1. BaPt3Ga2 [P6/mmm]: DFT-LDA modulus of elasticity in shear 63 GPa, modulus of elasticity 166 GPa
2. monoclinic Zn2Sn2AsP3 [#5]: the study of doping limits (r2SCAN, against HSE06's band edges) n-type Fermi-level limit below EC 0.11 eV, p-type pinning energy relative to the VBM -0.06 eV
3. rhombohedral K4ZnAs2 [#166], neutral v_{Zn} defect, Zn-rich conditions: DFT (r2SCAN) formation enthalpy 1.9 eV
4. rhombohedral ScSbS3 [#160]: r2SCAN+D4 atomic volume 23 Å³/atom
5. tetragonal SrMg8Zn4 [#139]: DFT (r2SCAN) formation energy from the elements -0.1 eV per atom
6. monoclinic La2ZrO5 [#15], NSP calculation: DFT (r2SCAN) formation energy from the elements -3.7 eV per atom
7. (001)-oriented orthorhombic Ca4(CN2)N2 surface [#62]: DFT (r2SCAN) ionization potential 2.2 eV
8. Ni2Co3O8 [C2/m], face: (1 0 0), rich: O: DFT (r2SCAN) minimum surface energy among (100) terminations at the O-rich end of the chemical potential range 0.94 J/m²
9. (103)-oriented tetragonal CaIrAl4Si2 surface [#123]: DFT (r2SCAN) surface formation energy 1.2 J/m²
10. monoclinic SrCa3Sn4O12 [#6]: r2SCAN+rVV10 K0 169 GPa
11. orthorhombic Ir2Zn2B [#63]: DFT (r2SCAN) magnetic moment per atom 0.0 μ_B/atom
12. Cu3VTe4 [P-43m]: r2SCANh computed minimum vertical gap between the valence and conduction bands 1.44 eV, computed fundamental gap including spin–orbit effects 1.15 eV, D_calc 6.03 g cm⁻³, energy above the lowest-energy combination of other phases 11 meV per atom